Calculations on monoclinic SrPbHgO2Cl2 [Cm] with r2SCAN yield an electron effective mass at 4° from c* of 0.64 m0, a b-axis electron effective mass of 0.69 m0 and an electron effective mass m_e* at 4° from a of 1.3 m0.